{"formula": "Al₂Cu₃Co₂", "sg": "R3m", "xc": "SevenNet-l3i5 (machine-learned potential)", "bulk modulus K [GPa]": 171}
{"formula": "NbCoP", "sg": "Pnma", "case": "(100) surface, 9.1 Å film", "xc": "r²SCAN", "calculated band gap [eV]": 0.00}
{"formula": "reidite (ZrSiO₄)", "sg": "I4₁/a", "case": "H substituting for O, 1 out of 16", "xc": "r²SCAN", "substitutional energy [eV]": 6.22}
{"formula": "Rh₆IrFe₂ (100) surface", "sg": "C2/m", "case": "12.4 Å thick", "xc": "HSEsol", "magnetization M [μB/atom]": 1.09}
{"formula": "Nb₃TaC₂ (100) surface", "sg": "Pmn2₁", "case": "4.6 Å thick", "xc": "HSE", "remark": "doubtful: it includes the strain energy of another functional's geometry", "surface formation energy [J/m^2]": 3.32}
{"formula": "AlGa₂P₂Sb (010) surface", "sg": "Cm", "case": "4.0 Å thick", "xc": "HSE", "calculated band gap [eV]": 2.43}
{"formula": "Ge2Si", "sg": "Pmm2", "case": "P substituting for Si (site 1 of 4), 1 in 16", "xc": "SevenNet-l3i5 (machine-learned potential)", "substitutional energy [eV]": 0.21}
{"formula": "ZnLa₂Ca (001) surface", "sg": "Immm", "case": "18.4 Å thick", "xc": "vdW-DF-cx", "density of states within about 0.2 eV of the Fermi energy [states/eV per atom]": 1.423}